First-principles data

tetragonal intermetallic Ti$_{2}$Co$_{2}$Cu (No. 127) by PBEsol -> V/N 12.7 Å³/atom
ZrSnSiGeO8 (I-4m2) by r2SCAN -> V/N 11.3 Å³/atom